Task: estimate the r²SCAN result for a (0001) slab of tistarite (Ti2O3) (4.7 Å thin film) (remark: doubtful: it includes the strain energy of another functional's geometry).
Answer: surface energy 1.31 J/m²

Task: estimate the WC result for the (110) surface of ZrOs (space group Pm-3m) (13.9 Å film) (remark: doubtful: it includes the strain energy of another functional's geometry).
Answer: surface energy 2.56 J/m²

Task: estimate the PET-OMAD-S (machine-learned potential) result for ordered In0.5Al0.5N(11-20) surface (space group R3m, rhombohedral) (9.9 Å thin film).
Answer: surface energy 1.49 J/m²

Task: estimate the GGA-PBEsol result for a (110) slab of titanium molybdenum nitride (TiMoN) (space group Imma, orthorhombic) (4.5 Å thin film).
Answer: surface energy 2.95 J/m²